Computed values

Q: What does r²SCAN+rVV10 give for the reaction OH(surface) + HF(g) → F(surface) + H2O(g) on low (α) cristobalite SiO2(101) with 4.9 nm⁻² single silanols, after F substitution of 3.7 nm⁻² OH (surface area of 1.63 nm² per cell) (remark: not checked against measurements)?
A: The mean reaction energy between zero coverage and this coverage is -0.34 eV and the average ΔE of reaction over the coverage range from 2.5 per nm² to the present coverage is -0.34 eV.

Task: estimate the RPBE//r²SCAN+rVV10 result for the reaction H(surface) + 1/2 Cl2(g) → Cl(surface) + 1/2 H2(g) on Si(100)-(2×1):H (one H on each dimer atom) with 6.8 H per nm² replaced by Cl (surface area of 1.18 nm² per cell) (remark: r2SCAN+rVV10 missed its lab check on metals).
Answer: mean reaction energy between zero coverage and this coverage -1.48 eV

Q: What does HSE06//r²SCAN+rVV10 give for the reaction HF(g) → HF(surface, split or whole) on amorphous HfO2 with 6.7 OH per nm², after adsorbing 0.8 HF per nm² (1.20 nm² cell) (remark: not checked against measurements; a rebuilt layer, which a real surface needn't reach; one patch of a glass that a learned potential made)?
A: The mean reaction energy between zero coverage and this coverage is -1.42 eV.

Task: estimate the r²SCAN+rVV10 result for the reaction NH2(surface) + 1/2 F2(g) → F(surface) + 1/2 N2(g) + H2(g) on AlN(0001), with NH2 on three in four of the top Al atoms and NH3 on the rest, after replacing 6.0 NH2 per nm² by F (1.00 nm² cell) (remark: not checked against measurements; the polar slab has an unscreened field).
Answer: mean reaction energy between zero coverage and this coverage -3.35 eV

Task: estimate the r²SCAN+rVV10 result for the reaction 1/2 H2(g) → H(surface) on initially bare Al(111), after adsorbing 29.0 H per nm² (0.83 nm² cell) (remark: this method missed its lab check; a rebuilt layer, which a real surface needn't reach).
Answer: mean reaction energy between zero coverage and this coverage 0.04 eV and average ΔE of reaction over the coverage range from 21.8 per nm² to the present coverage 0.02 eV

Task: estimate the HSE06//r²SCAN+rVV10 result for the reaction N(surface) + 3/2 Cl2(g) → 3 Cl(surface) + 1/2 N2(g) on Cl-substituted β-Si3N4(0001) (rearranged, initially clean, 2.0 N replaced per nm², 3 Cl per replaced N) (surface area of 1.50 nm² per cell) (remark: not checked against measurements; a rebuilt layer, which a real surface needn't reach; its edge-sharing tetrahedra may be unusually reactive).
Answer: mean reaction energy between zero coverage and this coverage -9.02 eV

Task: estimate the rev-vdW-DF2//r²SCAN+rVV10 result for the reaction 1/2 O2(g) → O(surface) on clean p(2×2)-reconstructed Ge(100) surface with asymmetric (buckled) dimers after uptake of 18.8 O atoms/nm² (surface area of 1.28 nm² per cell) (remark: r2SCAN+rVV10 missed its lab check on metals; a rebuilt layer, which a real surface needn't reach).
Answer: mean reaction energy between zero coverage and this coverage -2.57 eV and average ΔE of reaction over the coverage range from 12.5 per nm² to the present coverage -2.42 eV

Q: What does r²SCAN+rVV10 give for the reaction HF(g) → HF(surface, split or whole) on rearranged form of amorphous Al2O3 with OH, after adsorbing 7.2 HF per nm² (1.11 nm² cell) (remark: not checked against measurements; a rebuilt layer, which a real surface needn't reach; one patch of a glass that a learned potential made)?
A: The mean reaction energy between zero coverage and this coverage is -1.37 eV and the average ΔE of reaction over the coverage range from 5.4 per nm² to the present coverage is -1.07 eV.

Task: estimate the rev-vdW-DF2//r²SCAN+rVV10 result for the reaction H2S(g) → S(surface) + H2(g) on initially bare Cu(110), after adsorbing 16.7 S per nm² (0.72 nm² cell) (remark: r2SCAN+rVV10 missed its lab check; a rebuilt layer, which a real surface needn't reach).
Answer: mean reaction energy between zero coverage and this coverage -0.80 eV

Task: estimate the rev-vdW-DF2//r²SCAN+rVV10 result for the reaction HF(g) → F(surface) + 1/2 H2(g) on clean Ir(111) surface after uptake of 23.6 F atoms/nm² (surface area of 0.76 nm² per cell) (remark: r2SCAN+rVV10 missed its lab check; a rebuilt layer, which a real surface needn't reach).
Answer: mean reaction energy between zero coverage and this coverage 0.62 eV

Task: estimate the r²SCAN+rVV10 result for the reaction 1/2 Br2(g) → Br(surface) on initially bare Mo(110), after adsorbing 3.6 Br per nm² (0.84 nm² cell) (remark: this method missed its lab check).
Answer: mean reaction energy between zero coverage and this coverage -3.09 eV and average ΔE of reaction over the coverage range from 1.2 per nm² to the present coverage -3.10 eV

Q: What does rev-vdW-DF2//r²SCAN+rVV10 give for the reaction OH(surface) + HF(g) → F(surface) + H2O(g) on hydroxylated anatase TiO2(001), with 4.7 terminal OH per nm², after replacing 1.6 OH per nm² by F (1.28 nm² cell) (remark: not checked against measurements; a rebuilt layer, which a real surface needn't reach)?
A: The mean reaction energy between zero coverage and this coverage is -0.41 eV and the average ΔE of reaction over the coverage range from 0.8 per nm² to the present coverage is -0.39 eV.